BiCuAg2 in P3m1, P = 2.5 GPa | r2SCAN | unit-cell edge length a 3.197 angstrom | unit cell dimension c 8.766 angstrom | density 10.45 g/cc | mean nearest-neighbor separation 2.722 angstrom | average Bi-site bond length (12 nearest neighbors) 3.110 angstrom
Er3V2Se8 in R-3c | PBE | unit-cell edge length a 8.999 angstrom | unit cell dimension c 26.83 angstrom
Sb4SeTe5 in R-3m, -0.75% isotropic strain within the (001) plane | PBE+D3(BJ) | unit-cell edge length a 4.201 angstrom | unit cell dimension c 59.55 angstrom | density 6.592 g/cc | mean nearest-neighbor separation 3.004 angstrom | shortest Te nearest-neighbour distance 2.988 angstrom | longest Te–X distance (X = first-shell neighbor) 3.139 angstrom
NiCo2Ti3Si3 in Amm2, +2.25% isotropic strain within the (001) plane | PBE | unit-cell edge length a 3.787 angstrom | unit-cell edge length b 10.68 angstrom | unit cell dimension c 5.975 angstrom | density 5.560 g/cc | mean nearest-neighbor separation 2.417 angstrom | shortest Ti nearest-neighbour distance 2.578 angstrom